* HfCl4/α-cristobalite SiO2(101) with 4.9 OCH3 nm⁻², adsorbed as the whole molecule, 0.61 per square nanometre: RPBE-D3//r2SCAN+rVV10 (remark: not checked against measurements; distant slab atoms move, so it may depend on the cell's size) adsorption energy, defined as E(adsorbate/surface) − E(surface) − E(free adsorbate) -0.54 eV